Simulation summary

At the HSE06 hybrid DFT level, the As(Si)–Vac(Si) pair in 4H-SiC (P6_3mc) (4H polytype, charge -1, spin 1, on the quasi-cubic site of Si and the quasi-cubic site of Si, about C1 symmetry, nucleus: C with 3 Si at 1.83 to 1.85 Å, 3.4 Å from the atom with the most spin) shows an isotropic ¹³C hyperfine coupling a of 62.8 MHz, an axial ¹³C hyperfine coupling b (A∥ = a + 2b) of 28.5 MHz, a net spin on the atom (in its Voronoi cell) of 0.662 electrons, a net s spin on the atom (in its PAW sphere) of 0.029 electrons and a net p spin on the atom (in its PAW sphere) of 0.327 electrons.